{"compound": "TiHf2S4Se2", "space_group": "Cm", "method": "SevenNet-0+D3(BJ) (machine-learned potential)", "formation energy [eV/atom]": -1.49}
{"compound": "Ga3AlS6", "space_group": "P1", "method": "WC", "formation energy [eV/atom]": -0.77}
{"compound": "K2CsBr3", "space_group": "P-3m1", "method": "WC", "formation energy [eV/atom]": -2.04}
{"compound": "HfPdAgGa", "space_group": "F-43m", "method": "DFT-r2SCAN", "formation energy [eV/atom]": -0.40}
{"compound": "La6Pb3O2", "space_group": "I4/mmm", "method": "DFT-HSE06", "formation energy [eV/atom]": -1.57}
{"compound": "Ta2Mo2GeSi", "space_group": "P4mm", "method": "DFT-HSE06", "formation energy [eV/atom]": -0.31}
{"compound": "SiS2", "space_group": "P21/c", "experimental value": "SiS2 (Ibam): formation enthalpy -250.6 kJ/mol (298 K)", "method": "SCAN+rVV10", "formation energy [eV/atom]": -0.82}
{"compound": "In2CaO4", "space_group": "Fd-3m", "method": "r2SCAN+rVV10", "formation energy [eV/atom]": -2.30}
{"compound": "Ca3BPO3", "space_group": "P63/mmc", "method": "DFT-PBEsol", "formation energy [eV/atom]": -2.42}
{"compound": "WMoKCs3O8", "space_group": "P3m1", "method": "DFT-PBEsol", "formation energy [eV/atom]": -2.20}
{"compound": "Zr3CN2", "space_group": "P-62m", "method": "PET-OMAD-S (machine-learned potential)", "formation energy [eV/atom]": -1.11}
{"compound": "PtCoRuW", "space_group": "Pmmm", "method": "PET-OMat-S (machine-learned potential)", "formation energy [eV/atom]": -0.11}